First-principles data

crystal	case	theory	remark	result
Si(100)-(2×1):H with one H bonded to each Si of every dimer	band of the symmetric C-H stretch of CH3 bonded to N (one mode per cell) at the reacting site after the step Si-H* + Hf(NEtMe)4 → Si-NEtMe* + HfH(NEtMe)3, 1.2 nm² cell	r2SCAN+rVV10	the product may have lower forms	d_avg of the bonds involved in the stretching mode 1.100 Å; k_∥ (Cartesian, interatomic, along the bond) 27.7 eV/Å²
amorphous SiO2 with 4.1 OH per nm²	band of the Hf-N stretch of N bonded to two C and Hf (mixed with the skeletal bend at N bonded to two C and Hf; one mode per cell) at the reacting site after the step O-H* + O-Hf(C5H5)(NMe2)2* → (O)2Hf(C5H5)(NMe2)* + HNMe2 (earlier: HfCp(NMe2)3 binds at O-H and loses NMe2 as HNMe2), 1.5 nm² cell	rev-vdW-DF2	one small patch, and a learned potential made the glass; the product may have lower forms	d_avg of the bonds involved in the stretching mode 2.086 Å
β-Si3N4(0001) with 6.0 NH2 and 6.0 NH per nm²	band of the C-H stretch of CH3 bonded to N (mixed with the symmetric C-H stretch of CH3 bonded to N; the 3rd highest in wavenumber of 3 such; 2 modes per cell) at the reacting site after the step N-H* + HfCp(NMe2)3 → N-Hf(C5H5)(NMe2)2* + HNMe2, 1.5 nm² cell	rev-vdW-DF2	the product may have lower forms	d_avg of the bonds involved in the stretching mode 1.112 Å
AlN(0001) with three NH2 and one NH3 per four surface Al atoms (one adsorbate on each)	band of the N-H stretch of hydrogen-bonded NH3 bonded to Al (the higher in wavenumber of 2 such; 3 modes per cell), 1.0 nm² cell	DFT-PBEsol	the slab has an unscreened polarization field	d_avg of the bonds involved in the stretching mode 1.045 Å
hydroxylated α-Al2O3(0001), with 15.3 bridging OH per nm²	band of the antisymmetric Mo-F stretch of F bonded to Mo (4 modes per cell) at the reacting site before the step O-MoF5* + H2O → O-MoF4(OH)* + HF (earlier: MoF6 binds at O-H and loses F as HF), 1.4 nm² cell	r2SCAN+rVV10	-	d_avg of the bonds involved in the stretching mode 1.882 Å; k_∥ (Cartesian, interatomic, along the bond) 18.7 eV/Å²